First-principles data

V4Ni2P3 (Amm2), (010)-oriented surface, 10.5 Å film | r2SCAN meta-GGA | workfunction 4.10 eV
Mg4PdAu2 (R-3m), (0001) surface, 21.9 Å film | DFT (PBEsol) | workfunction 3.47 eV
Ti8In (I4/mmm), (100)-oriented surface, 17.7 Å film | r2SCAN+D3(BJ)-ATM | workfunction 3.23 eV
MgYAuCu (F-43m), (110)-oriented surface, 4.7 Å film | r2SCAN meta-GGA | workfunction 3.21 eV
Ti2ZnSn (I4/mmm), (100) surface, 6.0 Å film | r2SCAN+D3(BJ) | workfunction 4.03 eV
Co3PtNi2, (100)-cut slab, about 11 Å thick (on the ordered crystal's own axes), with Fe for the outermost Ni | BEEF-vdW | workfunction 4.49 eV
Sr4In2Ga, (10-11)-cut slab, about 14 Å thick (on the ordered crystal's own axes), with Ba for the outermost Sr | r2SCAN meta-GGA | workfunction 2.55 eV
Mg2Rh3In (P4/mmm), (110) surface, 6.6 Å film | DFT (PBEsol) | workfunction 4.43 eV
SrCoSi (P4/nmm), (100)-oriented surface, 3.9 Å film | mBEEF | workfunction 3.97 eV
La5AuSn2 (Pbam), (100) surface, 12.1 Å film | BEEF-vdW | workfunction 2.69 eV
Co4Cu (I4/m), (100)-oriented surface, 8.2 Å film | HSE06 hybrid DFT | workfunction 3.90 eV
Pd6Cu5Ge (Cmmm), (010) surface, 18.9 Å film | r2SCAN meta-GGA | workfunction 4.84 eV
SrMgLaIn (P4mm), (110)-oriented surface, 5.6 Å film | r2SCAN meta-GGA | workfunction 2.83 eV
La3Bi7 (Cmmm), (010)-oriented surface, 13.1 Å film | r2SCAN meta-GGA | workfunction 3.55 eV
Pd3Au2AgSn6 (C2/m), (100) surface, 19.8 Å film | HSE06 hybrid DFT | workfunction 4.41 eV
Nb3Mo2Ru (Cmmm), (010)-oriented surface, 13.5 Å film | HISS | workfunction 4.28 eV
CaMnRuSi2 (I-4m2), (100) surface, 7.9 Å film | BEEF-vdW | workfunction 4.20 eV
Mo (Pm-3n), (001) surface, 3.1 Å film | DFT (PBEsol) | workfunction 4.33 eV; vs lab value: Mo (Im-3m): work function = 4.5 eV (single crystal, (001) face, thermionic emission)
CaIrP (P213), (001)-oriented surface, 6.1 Å film | HSE06 hybrid DFT | workfunction 3.72 eV
CaMgBi, (100)-cut slab, about 9 Å thick (on the ordered crystal's own axes) | rMS-RPBEl | workfunction 3.50 eV
Sc3MnC3 (Cmcm), (001)-oriented surface, 11.7 Å film | HSE06 hybrid DFT | workfunction 3.59 eV
PdNiSn (P21/m), (100)-oriented surface, 7.7 Å film | r2SCAN meta-GGA | workfunction 4.48 eV
Sc2RhGeSi (C2/m), (001)-oriented surface, 8.4 Å film | r2SCAN meta-GGA | workfunction 3.66 eV
2H-MoSSe, two-dimensional crystal, 4 layers | rev-vdW-DF2 (remark: doubtful) | workfunction 6.09 eV
SrCu3 (R-3m), (11-20)-oriented surface, 8.3 Å film | r2SCAN meta-GGA | workfunction 3.40 eV
Sr3Mg2Al4 (C2/m), (010) surface, 9.6 Å film | HSE06 hybrid DFT | workfunction 3.25 eV
TaMo2CN2 (P-6m2), (11-20)-oriented surface, 5.8 Å film | HSE06 hybrid DFT | workfunction 4.38 eV
Y5PtAu4 (P4/mmm), (101)-oriented surface, 13.9 Å film | DFT (PBEsol) | workfunction 3.53 eV
Ti6In2O (P-3m1), (10-10)-oriented surface, 15.2 Å film | r2SCAN meta-GGA | workfunction 4.19 eV
Ta3WMn2, (101)-cut slab, about 12 Å thick ({310} on the underlying cubic axes), with Fe for the outermost Mn | HSE06 hybrid DFT (remark: doubtful: the result may owe much to the strain of another method's geometry) | workfunction 4.29 eV
Zr2PtNi2 (P4/mbm), (100) surface, 6.9 Å film | HSE06 hybrid DFT | workfunction 3.50 eV
NbIr8 (I4/mmm), (110)-oriented surface, 17.4 Å film | r2SCAN meta-GGA | workfunction 5.24 eV